Calculated properties

Task: estimate the r²SCAN-D4/SMD//B3LYP-D4 with no outer waters result for the formation of [NbOF3(H2O)2] and H2O from [NbOF2(OH)(H2O)2] and HF in aqueous solution (remark: not checked against measurements, and ωB97M-V/SMD's mean absolute error on binding constants is 8.1 log units).
Answer: common logarithm of the reaction equilibrium constant at 25 °C 7.2

Task: estimate the HSE06+rVV10 on r²SCAN+rVV10 geometries result for single Zn atom on free-standing monolayer 1H-MoSe2 with a V_MoSe6 vacancy complex (one Mo and its six Se neighbours missing) (as adsorbed, periodic sheet model with 74 atoms).
Answer: HOMO energy relative to the vacuum level on the atom's side -5.68 eV and E_LUMO − E_vac (atom side) -5.28 eV

Q: What does ωB97M-V//ωB97X-D3(BJ) give for the gas-phase dissociation CrO2HEt⁻ (rearranged) → CrO2H⁻ + C2H5 (remark: not checked against measurements; unsure, as CCSD(T) disagrees; the double hybrid and the other functionals disagree)?
A: The energy of dissociation at 0 K is 1.85 eV.

Task: estimate the PBE0-D3(BJ)/SMD//B3LYP-D4 result for the aqueous cleavage of the Si-N bond of Si(NH2)F2-NHSiH3 (a cluster model of silicon nitride) by HF (3 further explicit waters, etchant at 1 mol/L, associative path) (remark: this method missed its lab check; the change with temperature is unreliable; ωB97M-V's Si-N barriers are far below those from measured etch rates).
Answer: log10 of the per-bond transition state theory rate in s⁻¹ at 80 °C in 1 M etchant 5.4

Q: What does r²SCAN on r²SCAN+rVV10 geometries give for a surface O atom (bonded to H and 3 Zn; level with the adsorbate-free surface's top heavy atom) beside the adsorbed product of the step OH* + aniline → NHPh* + H2O on hydroxylated wurtzite ZnO(0001) (5.6 bridging OH/nm²) (adsorbate coverage of 0.92 per nm²) (remark: the slab has an unscreened polarization field; the product may have lower forms)?
A: The Bader charge on O in the ground state is -1.30 e and the QTAIM charge of O in the presence of the core hole, including the hole's charge is -0.84 e.

Task: estimate the rev-vdW-DF2//r²SCAN+rVV10 result for MoCl5 adsorbed on a full inhibitor layer of isopropanol (bound by iPrOH → C3H7O* + ½ H2; 3.9 per nm²), less one molecule per cell, on bare Mo(110) (1.54 nm² cell) (remark: not checked against measurements; the inhibitors move aside, over an unknown barrier).
Answer: adsorption energy for molecular (undissociated) adsorption, negative if favorable -4.98 eV

Q: What does LAK on r²SCAN geometries give for an O atom (bonded to 2 Ga and 2 Zn; 3.15 Å from the defect) at an O vacancy (charge +2; the missing O was bonded to 1 In and 2 Ga; nearest metals Ga at 2.2 Å, In at 2.3 Å, Ga at 2.4 Å, Ga at 3.4 Å and Zn at 3.5 Å) in amorphous InGaZnO_x (In/Ga/Zn molar ratio 2/3/1) (remark: such values missed their lab check; a learned potential made the glass)?
A: The C_Q(¹⁷O) is 2.27 MHz.

Q: What does r²SCAN+rVV10 give for the reaction MoCl5 → MoCl4* + Cl* at a full inhibitor layer of butylphosphonic acid (bound by BuPO3H2 + OH* → PC4H10O3* + H2O; 3.4 per nm²), less one molecule per cell, on amorphous TiO2 with 4.1 OH/nm² (slab cell with a surface area of 1.46 nm²) (remark: not checked against measurements; one patch of a glass that a learned potential made; the reference layer relaxed to a lower form)?
A: The reaction energy from the separated reactants to the adsorbed products is -0.76 eV.